Simulation summary

Within transition-state theory on HSE06-D3(BJ)//r2SCAN+rVV10 with a CCSD(T) cluster correction, the reaction O-TiBr3* + H2O → O-TiBr2(OH)* + HBr (co-reactant's ligand exchange; following O-H* + TiBr4 → O-TiBr3* + HBr; the grafted Ti is bonded to one O of the surface) on (101)-oriented alpha-cristobalite SiO2 with a silanol number of 4.9 OH/nm2 (all single silanols) (1.63 nm² supercell) (remark: r2SCAN+rVV10 missed its lab check on barriers) is found to have a log10(k/s⁻¹) from the adsorbed state at 400 °C of 4.8.

Within transition-state theory on HSE06-D3(BJ)//r2SCAN+rVV10, the reaction N-Zr(C5H5)(NH2)(NMe2)* + NH3 → N-Zr(C5H5)(NH2)2* + HNMe2 (co-reactant's ligand exchange; following N-H* + ZrCp(NMe2)3 → N-Zr(C5H5)(NMe2)2* + HNMe2 and then N-Zr(C5H5)(NMe2)2* + NH3 → N-Zr(C5H5)(NH2)(NMe2)* + HNMe2; the grafted Zr is bonded to one NH of the surface) on NH2/NH-terminated β-Si3N4(0001) (6.0 and 6.0 nm⁻², respectively) (1.50 nm² supercell) (remark: r2SCAN+rVV10 missed its lab check on barriers) is found to have a log10(k/s⁻¹) from the adsorbed state at 300 °C of 4.3 and a log10(k/s⁻¹) from the adsorbed state at 400 °C of 5.5.

Within transition-state theory on HSE06-D3(BJ)//r2SCAN+rVV10, the reaction Ge-H* + ZrCl4 → Ge-Cl* + ZrHCl3 (ligand's swap with surface hydrogen) on H-saturated Ge(100)-(2×1) dimer surface, one H per dimer atom (1.28 nm² surface cell) (remark: not checked against measurements; the products lie above the transition state) is found to have a log10(k/s⁻¹) from the adsorbed state at 300 °C of 1.8 and a log10(k/s⁻¹) from the adsorbed state at 400 °C of 3.3.

The reaction SiH2Cl2(g) → SiH2Cl* + Cl* (dissociative adsorption) at two neighbouring rebonded atoms at a step's foot (bare Si and bare Si) on otherwise H-covered Si(001)-2×1 with rebonded SB steps (4.73 nm² cell) was studied in transition-state theory on HSE06-D3(BJ)//r2SCAN+rVV10 (remark: r2SCAN+rVV10 missed its lab check on barriers; a lower path may exist), where its log10(k/s⁻¹) from the adsorbed state at 800 °C equals 11.3 and its log10(k/s⁻¹) from the adsorbed state at 1000 °C equals 11.4.